β-Si3N4(0001) substrate with reactive-site densities of 6.0 NH2/nm² and 6.0 NH/nm², reaction N-SiH2(NEt2)* + NH2 → N-SiH(NH2)(NEt2)* + H (ligand's substitution by a radical; following N-H* + SiH2(NEt2)2 → N-SiH2(NEt2)* + HNEt2; the grafted Si is bonded to one NH of the surface), 1.50 nm² surface cell
functional: transition-state theory on HSE06-D3(BJ)//r²SCAN+rVV10
remark: not checked against measurements; a barrierless path may exist; a higher saddle may lie on the way; a lower path may exist
log10(rate/s⁻¹) per free site from the gas at 1 Torr, 100 °C: 0.6
log10(rate/s⁻¹) per free site from the gas at 1 Torr, 200 °C: 1.0
log10(rate/s⁻¹) per free site from the gas at 1 Torr, 300 °C: 1.3
log10(rate/s⁻¹) per free site from the gas at 1 Torr, 400 °C: 1.5

α-cristobalite SiO2(101) with 4.9 NH2 per nm², etch step (*O)3Si(NH2) + HCl(g) → (*O)3SiCl + NH3(g) (HCl replacing NH2), 1.63 nm² cell
functional: transition-state theory on HSE06-D3(BJ)//r²SCAN+rVV10 with a ωB97M-V cluster correction
remark: r2SCAN+rVV10 missed its lab check on barriers; a higher saddle may lie on the way; a lower path may exist; the saddle covers only a later part of the step; the surface is metastable, as it has a lower form
log10(r/s⁻¹) for barrier crossing per vacant site from the gas at 1 Torr and 25 °C: -7.9
log10(r/s⁻¹) for barrier crossing per vacant site from the gas at 1 Torr and 250 °C: -3.3
log10(r/s⁻¹) for barrier crossing per vacant site from the gas at 1 Torr and 600 °C: -0.9

H-terminated Si(111) (one H per surface Si atom), etch step (*Si)SiI3 + HF(g) → *SiH + SiI3F(g) (HF breaking the last Si-Si back bond), 1.15 nm² surface cell
functional: transition-state theory on RPBE//r²SCAN+rVV10
remark: r2SCAN+rVV10 missed its lab check on barriers; a lower path may exist
log10(r/s⁻¹) for barrier crossing per vacant site from the gas at 1 Torr and 25 °C: -27.7
log10(r/s⁻¹) for barrier crossing per vacant site from the gas at 1 Torr and 250 °C: -14.6
log10(r/s⁻¹) for barrier crossing per vacant site from the gas at 1 Torr and 600 °C: -7.5

Ge(111) with one Br on each top Ge atom, etch step (*Ge)3GeBr + H2O(g) → (*Ge)2GeBr(OH) + *GeH (H2O breaking the Ge-Ge back bond), 1.25 nm² surface cell
functional: transition-state theory on HSE06-D3(BJ)//r²SCAN+rVV10
remark: r2SCAN+rVV10 missed its lab check on barriers
log10(rate/s⁻¹) per free site, from the gas at 1 Torr and 25 °C: -42.4
log10(rate/s⁻¹) per free site, from the gas at 1 Torr and 250 °C: -23.3
log10(rate/s⁻¹) per free site, from the gas at 1 Torr and 600 °C: -13.0
log10 of the kinetic constant in s⁻¹ for the adsorbed molecule passing over the barrier at 25 °C: -35.7